Compound	Symmetry	Method	Result
TaAu2	I4/mmm, #139	r2SCAN	ρ_calc 18.09 g/cc; decomposition energy ΔEd (compound minus competing phases) 22 meV/atom; cohesion energy 5.01 eV/atom; DOS at the Fermi level 0.38 per eV per atom
SrPrEuNbO6	P-1	r2SCAN	ρ_calc 6.40 g/cc; decomposition energy ΔEd (compound minus competing phases) 25 meV/atom